Relaxed structures from a DFT study of the aqueous cleavage of the In-P bond of In(OH)2(H2O)-PH2 (a cluster model of InP) by OH⁻; 1 further explicit water, hydrolysis

They can include metastable forms and fragments. Learned potentials proposed many of the starting structures.

The reactants' complex (9 H, 1 In, 5 O and 1 P atoms, charge -1, singlet), relaxed in B3LYP-D4 in a continuum of water:
16
pbc="F F F"
O 1.03 0.804 1.606
In -0.686 0.517 0.415
O 0.114 1.036 -1.483
O -0.523 -1.595 0.378
P -2.857 1.629 1.053
O 1.182 -1.456 -1.756
O 3.004 -0.483 0.252
H 1.202 1.75 1.724
H -0.6 1.306 -2.08
H -1.399 -1.99 0.253
H 0.866 -0.523 -1.878
H -3.617 0.866 0.122
H -3.099 0.735 2.133
H 0.579 -1.747 -1.027
H 2.32 0.02 0.772
H 2.486 -0.87 -0.485

The products' complex (9 H, 1 In, 5 O and 1 P atoms, charge -1, singlet), relaxed in B3LYP-D4 in a continuum of water:
16
pbc="F F F"
O -0.12 -3.374 -1.225
In -0.324 -1.413 -0.596
O 0.323 -1.409 1.395
O -2.274 -0.735 -0.797
P -1.039 2.297 0.692
O 2.438 0.267 0.743
O 1.042 -0.188 -1.614
H -0.194 -3.416 -2.191
H -0.361 -1.004 1.95
H 1.763 -0.298 1.189
H -2.287 0.175 -0.455
H -0.387 1.946 1.902
H -1.393 3.605 1.114
H 2.093 0.258 -0.182
H 0.572 0.592 -1.948
H 0.147 2.695 0.024

An intermediate (9 H, 1 In, 5 O and 1 P atoms, charge -1, singlet), relaxed in B3LYP-D4 in a continuum of water:
16
pbc="F F F"
O -0.881 0.705 -1.933
In 0.113 0.432 -0.115
O -0.142 1.72 1.513
O 2.062 1.05 -0.734
P -2.669 -0.252 0.704
O 3.112 -1.454 -0.579
O 0.545 -1.567 0.385
H -0.24 1.035 -2.582
H 0.648 2.277 1.587
H -2.914 -0.633 2.044
H 2.411 1.69 -0.095
H -3.344 -1.326 0.08
H -3.703 0.707 0.592
H 2.235 -1.75 -0.234
H 2.924 -0.486 -0.685
H -0.155 -2.148 0.051

An intermediate (9 H, 1 In, 5 O and 1 P atoms, charge -1, singlet), relaxed in B3LYP-D4 in a continuum of water:
16
pbc="F F F"
O 0.218 -2.317 0.405
In 0.877 -0.443 0.927
O 1.354 -0.111 2.897
O -0.789 0.865 0.359
P -2.895 -0.872 -1.171
O 0.784 2.414 -1.273
O 2.305 0.41 -0.318
H -0.599 -2.179 -0.108
H 0.869 -0.74 3.453
H -0.42 1.522 -0.289
H -1.498 0.302 -0.163
H -3.356 -1.62 -0.045
H -2.047 -1.926 -1.631
H 1.464 1.731 -1.013
H 0.648 2.292 -2.224
H 3.086 0.672 0.194

An intermediate (9 H, 1 In, 5 O and 1 P atoms, charge -1, singlet), relaxed in B3LYP-D4 in a continuum of water:
16
pbc="F F F"
O 1.267 -1.985 0.004
In -0.439 -0.816 -0.124
O -1.981 -1.462 -1.347
O 0.395 0.668 -1.648
P 1.656 3.107 -0.11
O -1.355 -2.361 1.408
O -0.782 0.687 1.258
H 1.994 -1.524 -0.441
H -2.003 -0.908 -2.142
H 0.828 1.471 -1.153
H 1.098 0.293 -2.207
H 2.241 2.4 0.984
H 0.523 3.523 0.655
H -2.293 -2.197 1.599
H -0.914 -2.342 2.274
H -0.233 1.446 0.989
